[r2SCAN+U] Ti2Zn2O5 (Cm) (remark: the magnetic order is undecided): magnetic moment per atom = 0.00 μ_B/atom